DFT results

ordered Si0.5Ge0.5 (P2/c)
functional: DFT-PBE
formation energy from the elements: 0.29 eV per atom

Ge3C (P-4m2)
functional: DFT-PBEsol
bulk elastic modulus: 106 GPa

TiW2MoS8 (P3m1), +3% axial strain along [11-20] at fixed cross-section
functional: PBE+D3(BJ)
remark: doubtful
electronic DOS in a window of about ±0.4 eV centered on the Fermi energy: 0.138 states/eV per atom

Ga4Al4N7As (Cm)
functional: PET-OMat-S (machine-learned potential)
cell volume per atom: 12.4 Å³/atom